Simulation summary

According to DFT (r2SCAN), neutral silicon on the germanium site (next to 2 Ge and 2 Si) in Ge₅Si₉C₂ (space group Pm, No. 6) (32-atom cell, from the pure elements) has an energy of formation of -0.13 eV.
According to DFT-PBEsol, a neutral Zr vacancy (next to 8 In, 1 Mg and 3 Zr) in MgZr5In6 (space group P-1) (24-atom cell) has a density of states within about 0.4 eV of the Fermi energy of 0.598 states/eV per atom.
According to PET-OMat-S (machine-learned potential), bismuth incorporated on the antimony sublattice (site 2 of 3) in In₅AlSb₆ (space group P4̄m2, No. 115) (1 in 24) has a substitution energy E_sub of 0.37 eV.
According to WC, AgCu₅ (space group Cmmm, No. 65) has a density of states within about 0.4 eV of the Fermi energy of 0.285 states/eV per atom.